Calculated properties

[r2SCAN+rVV10] free-standing (110) slab of monoclinic (P21/c) Hf0.5Zr0.5O2 with 5 cation layers, alternating Hf/Zr atomic layers, clean surfaces (remark: not checked against measurements): mean cation–O bond length for 2-coordinate O on the higher-vacuum-level side = 2.01 Å, mean net atomic charge from Bader analysis for oxygen bonded to 2 cations at the surface with the higher vacuum energy level = -1.25 e, mean cation–O bond length for 3-coordinate O on the higher-vacuum-level side = 2.18 Å, mean net atomic charge from Bader analysis for oxygen bonded to 3 cations at the surface with the higher vacuum energy level = -1.34 e
[r2SCAN+rVV10] free-standing ZrO2 slab (parent phase: polar orthorhombic Pca21, orientation: (001), cation layers: 7), bulk polarization along c, pristine surfaces, named by the polarization of the unrelaxed slab (remark: not checked against measurements; the film left that phase as it relaxed, and what it became depends on the search): average metal–oxygen bond distance for O bonded to 2 cations at the positively poled surface = 2.03 Å, avg. Bader charge of O (CN = 2, +P surface) = -1.28 e, average metal–oxygen bond distance for O bonded to 3 cations at the positively poled surface = 2.10 Å, avg. Bader charge of O (CN = 3, +P surface) = -1.33 e
[r2SCAN+rVV10] free-standing HfO2 slab (parent phase: polar orthorhombic Pca21, orientation: (100), cation layers: 2), uncapped clean surfaces, c-axis polar (remark: not checked against measurements; the film left that phase as it relaxed, and what it became depends on the search): mean d(M–O_2c) at the surface = 2.00 Å, mean Bader charge of 2-coordinate oxygen at the surface = -1.27 e, mean d(M–O_3c) at the surface = 2.09 Å, mean Bader charge of 3-coordinate oxygen at the surface = -1.31 e